Simulation summary

RbCuThS<sub>3</sub> [Cmcm] / r2SCAN + SOC / spin-splitting energy ΔE (VB) 0.00 meV / valence-band spin-splitting coefficient α 0.00 eV Å / conduction band spin-splitting energy 0.00 meV / CB spin-splitting coefficient α 0.00 eV Å
Ba<sub>3</sub>ZnIn<sub>2</sub> [Cmmm] / r2SCAN / EFG V<sub>zz</sub> (Zn) 1.83 ×10²¹ V/m² / (V<sub>xx</sub> − V<sub>yy</sub>)/V<sub>zz</sub> at the Zn site 0.24 / absolute value of the nuclear quadrupole coupling constant of zinc 5.41 MHz / highest ν<sub>NQR</sub>(Zn) 1.61 MHz / EFG V<sub>zz</sub> (In) -1.38 ×10²¹ V/m² / (V<sub>xx</sub> − V<sub>yy</sub>)/V<sub>zz</sub> at the In site 0.94
WFe2 [Fd-3m] / r2SCAN / mean W Bader volume 16.3 Å^3 / mean Fe Bader volume 11.1 Å^3
Ti2CrRh [P4/mmm] / r2SCAN / Ti 3d projected DOS at the Fermi level (states/eV per Ti atom) 0.49 / Cr 3d projected DOS at the Fermi level (states/eV per Cr atom) 0.73 / Rh 4d projected DOS at the Fermi level (states/eV per Rh atom) 0.19
trigonal manganese pyroantimonate / r2SCAN+U / m<sub>e</sub>* 0.31 m0
YPd<sub>3</sub>Pt<sub>2</sub> [R-3m] / r2SCAN / Drude plasma energy ħΩ_p 4.06 eV / Fermi-surface rms average of v<sub>F</sub> 4.14 ×10⁵ m/s / ρ<sub>0</sub> × λ 14.3 ×10⁻¹⁶ Ω m² / ω<sub>p</sub>,min 2.85 eV / maximum Drude plasma frequency 4.55 eV / resistivity scaling figure of merit ρλ for the best axis 11.7 ×10⁻¹⁶ Ω m²
ErCo(CN)6 [P63/mmc] / HSE06 (remark: 4f levels left out) / computed minimum direct band gap 6.30 eV
Rb<sub>3</sub>PaO<sub>4</sub> [P2/c] / r2SCAN / m<sub>e</sub>* 12.00 m0